Computed values

Pu-Ta-Rh compound PuTa<sub>2</sub>Rh<sub>9</sub> [P-3m1, no. 164] by WC (remark: doubtful: it includes the strain energy of another functional's geometry) => energy of mixing from PuRh3 and TaRh3 in the Pm-3m structure -62.81 meV/atom